Task: estimate the rev-vdW-DF2 result for WZrSe4 in P3m1.
Answer: E_f -0.75 eV atom⁻¹